Calculated properties

the reaction Mo((CH3)3CN)2(N(CH3)2)2* → Mo((CH3)3CN)(N(CH3)2)2* + (CH3)3CN* on Mo(321) precovered with 7.8 H per nm², 1.67 nm² cell by rev-vdW-DF2 (remark: this method missed its lab check on clean surfaces' barriers; the clean surface's value is doubtful) → ΔE<sub>TS</sub> relative to the clean surface (gas-phase reference for both) 0.53 eV